tetragonal HgPPd5 [P4/mmm] (crystal structure from r2SCAN) was studied in r²SCAN + Boltzmann transport with a constant relaxation time (remark: this method missed its lab check on Hall coefficients for a constant mean free path; the mean Hall coefficient's sign depends on the scattering that is assumed), where its weak-field ordinary Hall coefficient at 295 K with the magnetic field along the a axis equals 0.352 ×10⁻¹⁰ m³/C, its ordinary Hall coefficient R0 in the low-field limit (T = 295 K, H ∥ c, negative for electrons) equals -1.57 ×10⁻¹⁰ m³/C and its orientationally averaged weak-field ordinary Hall coefficient at 295 K equals -0.290 ×10⁻¹⁰ m³/C.